DFT results

| Crystal | Symmetry | System | Method | Remark | Result |
|---|---|---|---|---|---|
| Ni5Pt3 (11-20) surface | #160 | 5.3 Å film | DFT (PBEsol) | - | E_vac − E_F 5.01 eV |
| Al5As7Ga3Sb | #8 | silicon-on-gallium substitution (Si_Ga) (site 2 of 3), 1 in 6 | HSE06 hybrid DFT | doubtful | substitutional energy 1.84 eV |
| ordered ScTe0.5Se0.5 | #166 | - | DFT (PBEsol) | - | ΔH_f -1.45 eV atom⁻¹ |
| IrScTi (10-10) surface | #189 | 15.0 Å film | vdW-DF3-opt1 | - | E_vac − E_F 3.57 eV |
| BaMnO8S2 | #150 | neutral oxygen self-interstitial (O_i), 36-atom cell, from the pure elements | DFT (PBEsol) | - | formation energy E_f 1.98 eV |
| Ge3HfPt4Sr2 | #21 | - | r2SCAN meta-GGA | - | density of states within about 0.4 eV of the Fermi energy 0.547 states/eV per atom |
| Co2Fe2Ni | #160 | - | DFT (PBEsol) | - | speed of sound (shear waves, polycrystal) 2.818 km/s; Debye temperature Θ_D from the average sound velocity 427.3 K |
| At3In | #12 | two-dimensional structure, 2 layers | rVV10 | - | ionisation energy 5.78 eV |
| AgGaP2S6 | #5 | two-dimensional structure, 2 layers | N12-SX | - | calculated smallest direct gap 2.552 eV |
| Cr3Ge | Pm-3n | Pt substituting for Ge, 1 in 8 | optB88-vdW | - | density of states within about 0.4 eV of the Fermi energy 0.796 states/eV per atom |
| Ca4PSn (101) surface | #123 | 8.2 Å film | r2SCAN meta-GGA | - | average distance from each atom to its closest neighbor 3.020 Å; separation of the film's two opposite outermost atomic planes 6.329 Å; minimum interatomic distance 2.933 Å |
| BaNb7O9 | #123 | vanadium-on-niobium substitution (site 3 of 3), 1 in 14 | DFT (PBEsol) | - | substitutional energy 0.20 eV |
| VW3Co4Ge4 | Pm | - | r2SCAN+rVV10 | - | calculated VBM–CBM gap 0.00 eV |
| Ge3Ni2O8 | #12 | - | r2SCAN+rVV10 | - | conduction-band effective mass 1.43 m0 |
| TiW7 | #229 | neutral tungsten vacancy (V_W) (next to 8 W), 32-atom cell, W-rich | DFT (PBEsol) | - | formation energy E_f 4.59 eV |
| ilmenite-type zinc metasilicate | - | magnesium-on-silicon substitution (Mg_Si), 1 in 14 | r2SCAN meta-GGA | - | M_tot per cell 2 μ_B; max. atomic spin moment m_s 0.138 μ_B |